Calculated properties

* Ti4N3(100) surface in No. 139, 10.4 Å thick layer: LDA (remark: doubtful: it includes the strain energy of another functional's geometry) surface energy 2.0 J/m2
* ordered Y2Si0.5Ge0.5S in No. 119, phosphorus dopant on a germanium site (PGe), substitution level 1/4: HSE06 density of states within about 0.4 eV of the Fermi level 0.121 states/eV per atom